Simulation summary

- trigonal Nb₃Co₂PdSi₃ in P3m1: DFT-PBEsol enthalpy of formation -0.3 eV/atom
- RuIrAg3Al5 in Cm: hybrid DFT (HSE06) enthalpy of formation -0.4 eV/atom